Simulation summary

With DFT-LDA, we obtain for Si1 Ti1 (#65) (at 5 GPa) a lowest optical phonon frequency at Γ (imaginary shown as negative) of 158.1 cm-1.